| compound | symmetry | method | density [g/cm³] | energy above competing phases [meV/atom] | cohesive energy [eV/atom] | states at Fermi level [per eV per atom] |
|---|---|---|---|---|---|---|
| La3Pd2Cu3 | Cmcm | r2SCAN | 7.52 | 29 | 4.44 | 0.63 |